Simulation summary

Zn2SnO4 (P4122), N_O defect, on the 8d position, fractional coordinates 0.26, 0.48, 0.99 by DFT-HSE06 => charge-state transition level (0/−) referenced to the VBM 1.83 eV, charge-state transition level (0/−) under the CBM 1.49 eV
Zn2P2Se6 (R-3) by DFT-HSE06 => calculated E_g (1L) 2.43 eV
stannite-type Cu2HgSiTe4, Mg_Cu defect, growth conditions most conducive to defect formation by r2SCAN+rVV10 with HSE06 band edges => midgap formation energy 0.64 eV
CuHg2AlSe4 (I-4), Li_Hg defect, Wyckoff 2c, x = 0, y = 0.5, z = 0.25, in the chemical potential limit that most favors the defect by r2SCAN+rVV10 with HSE06 band edges => midgap formation energy 0.27 eV